Calculated properties

We ran TASK on r2SCAN+rVV10 geometries on (001)-oriented polar orthorhombic Hf₀.₅Zr₀.₅O₂ (space group Pca2_1) between short-circuited (110)-oriented tungsten electrodes (8 cation planes thick, ordered alloy, bcc W strained to fit the film, abrupt single-domain model, polarization counted from cubic fluorite, with 1/6 O added for each outermost cation at its top interface, polarized away from the top interface) (remark: not checked against measurements) and found that its out-of-plane electric field in the film (negative if it opposes the polarization) is 2.7 MV/cm.